Calculated properties

hybrid DFT (HSE06) run on KLiRu2O8 (space group C2/m) finished: calculated bandgap energy = 1.05 eV